compound & symmetry & system & theory & remark & lowest zone-center optical phonon frequency (negative if imaginary) [cm-1] \\
\hline
Pb$_2$NbSnO$_6$ & P4/mmm & - & SevenNet-l3i5 (machine-learned potential) & - & -67.01 \\
wurtzite AlN & P63mc & +2% uniaxial strain along [11-20], other dimensions held & PET-MAD-S 1.6 (machine-learned potential) & - & 248.8 \\
TiMoN$_2$ & P4/mmm & - & r2SCAN & - & -238.9 \\
MnCl$_2$ (manganese(II) chloride) & P$\bar{3}$m1 & - & LDA & not the ground state & 151.8 \\
omega-phase titanium & - & - & CHGNet 0.3.0 (machine-learned potential) & - & -47.73 \\
HfSeS & P$\bar{3}$m1 & (0001)-plane biaxial strain: +3% & PET-MAD-S 1.6+D3(BJ) (machine-learned potential) & - & 14.10 \\
Pb$_2$HfTiO$_6$ & Pmm2 & - & PBEsol & - & -35.85 \\
BN (boron nitride) & F$\bar{4}$3m & (001)-plane biaxial strain: -1% & GFN1-xTB (tight binding) & - & 1019 \\
MgSnO$_3$ (magnesium metastannate) & R32 & - & PBE & - & 185.8 \\
MgZn$_3$O$_4$ & Cm & (100)-plane biaxial strain: -2.4% & MACE-MPA-0 (machine-learned potential) & - & 97.72 \\
SiGe$_7$ & Pmm2 & [100], [010] shear strain component = +0.75% & GFN1-xTB (tight binding) & - & 60.33 \\
Ta$_2$SiGe & Pmm2 & +1.5% [010] uniaxial strain & PBEsol & - & 125.2 \\